Simulation summary

Task: estimate the r2SCAN result for monoclinic La4Co2Sn5 (C2/m).
Answer: field gradient Vzz (Co) -2.81 ×10²¹ V/m², field gradient's asymmetry (Co) 0.07, quadrupole coupling size (Co) 28.5 MHz and highest NQR line (Co) 6.11 MHz

Q: What does r2SCAN give for orthorhombic Ti3Co (Cmcm)?
A: The field gradient Vzz (Co) is 6.12 ×10²¹ V/m², the field gradient's asymmetry (Co) is 0.07, the quadrupole coupling size (Co) is 62.2 MHz and the highest NQR line (Co) is 13.3 MHz.